Relaxed structures from a DFT study of the reaction RhCl(PF3)2* → Rh(PF3)2* + Cl* on Rh(211) precovered with 7.9 O per nm²

They can include metastable forms and reference structures, such as a clean host or a free molecule. Learned potentials proposed many of the starting structures, and made any amorphous part.

A slab (O14Rh120), relaxed in rev-vdW-DF2 with the first 60 atoms held:
134
Lattice="13.4753 0 0 -2.6951 13.2031 0 0 0 25" pbc="T T F"
Rh 6.738 0 6
Rh -0.27 1.32 6
Rh 6.199 2.641 6
Rh -0.808 3.961 6
Rh 5.66 5.281 6
Rh -1.347 6.601 6
Rh 5.121 7.922 6
Rh -1.887 9.242 6
Rh 4.582 10.562 6
Rh -2.426 11.883 6
Rh 2.156 0.44 6.778
Rh 8.624 1.76 6.778
Rh 1.617 3.081 6.778
Rh 8.085 4.401 6.778
Rh 1.078 5.721 6.778
Rh 7.546 7.042 6.778
Rh 0.539 8.362 6.778
Rh 7.007 9.682 6.778
Rh 0 11.002 6.778
Rh 6.468 12.323 6.778
Rh 11.05 0.88 7.556
Rh 4.043 2.2 7.556
Rh 10.511 3.521 7.556
Rh 3.504 4.841 7.556
Rh 9.972 6.161 7.556
Rh 2.965 7.482 7.556
Rh 9.433 8.802 7.556
Rh 2.426 10.122 7.556
Rh 8.894 11.443 7.556
Rh 1.887 12.763 7.556
Rh 0 0 8.334
Rh 6.468 1.32 8.334
Rh -0.539 2.641 8.334
Rh 5.929 3.961 8.334
Rh -1.078 5.281 8.334
Rh 5.39 6.601 8.334
Rh -1.617 7.922 8.334
Rh 4.851 9.242 8.334
Rh -2.156 10.562 8.334
Rh 4.312 11.883 8.334
Rh 8.894 0.44 9.112
Rh 1.887 1.76 9.112
Rh 8.355 3.081 9.112
Rh 1.347 4.401 9.112
Rh 7.816 5.721 9.112
Rh 0.808 7.042 9.112
Rh 7.277 8.362 9.112
Rh 0.27 9.682 9.112
Rh 6.738 11.002 9.112
Rh -0.269 12.323 9.112
Rh 4.312 0.88 9.89
Rh 10.78 2.2 9.89
Rh 3.773 3.521 9.89
Rh 10.241 4.841 9.89
Rh 3.234 6.161 9.89
Rh 9.702 7.482 9.89
Rh 2.695 8.802 9.89
Rh 9.163 10.122 9.89
Rh 2.156 11.443 9.89
Rh 8.624 12.763 9.89
Rh 13.196 1.325 10.627
Rh 6.179 2.631 10.618
Rh 12.658 3.956 10.642
Rh 5.657 5.287 10.632
Rh 11.579 9.234 10.649
Rh 11.039 11.887 10.625
Rh 6.708 0.008 10.685
Rh -1.344 6.597 10.657
Rh 5.108 7.928 10.665
Rh 4.582 10.575 10.658
Rh 2.148 0.439 11.401
Rh 8.59 1.759 11.411
Rh 1.608 3.082 11.39
Rh 8.066 4.413 11.441
Rh 1.079 5.729 11.395
Rh 7.537 7.038 11.406
Rh 0.541 8.35 11.393
Rh 7.002 9.689 11.411
Rh -0.024 10.992 11.417
Rh 6.446 12.328 11.434
Rh 11.052 0.867 12.16
Rh 4.01 2.203 12.181
Rh 10.515 3.54 12.152
Rh 3.489 4.829 12.189
Rh 9.984 6.185 12.169
Rh 2.952 7.47 12.227
Rh 9.406 8.801 12.213
Rh 2.425 10.112 12.228
Rh 8.883 11.428 12.191
Rh 1.863 12.727 12.177
Rh 5.954 3.964 12.895
Rh 0.004 0.018 12.987
Rh 12.933 2.601 13.01
Rh 12.37 5.229 13.031
Rh 5.321 6.564 13.015
Rh 11.799 7.91 13.032
Rh 4.808 9.23 13.018
Rh 11.284 10.594 12.954
Rh 4.239 11.925 13.04
Rh 6.389 1.38 13.071
Rh 1.853 1.771 13.685
Rh 8.351 3.084 13.746
Rh 1.382 4.325 13.743
Rh 0.218 9.678 13.707
Rh -0.382 12.296 13.717
Rh 7.828 5.647 13.845
Rh 8.912 0.52 13.851
Rh 0.744 6.996 13.921
Rh 7.298 8.355 13.869
Rh 6.759 11.044 13.96
Rh 10.798 2.219 14.406
Rh 10.279 4.814 14.458
Rh 8.759 12.87 14.469
Rh 4.218 0.778 14.595
Rh 4.008 3.413 14.553
O 6.408 6.726 14.632
Rh 9.334 10.147 14.636
O -0.036 5.271 14.692
Rh 3.288 6.002 14.661
Rh 9.76 7.497 14.702
O -0.651 8.253 14.679
Rh 2.742 8.791 14.653
O 5.867 9.437 14.655
Rh 2.051 11.399 14.721
O 5.274 12.22 14.667
O 5.588 2.08 14.851
O 8.981 1.966 15.261
O 0.576 12.496 15.424
O 9.04 5.874 15.491
O 2.045 7.23 15.499
O 3.325 10.333 15.544
O 8.123 11.394 15.505
O 10.352 8.97 15.68
O 4.184 4.811 15.794
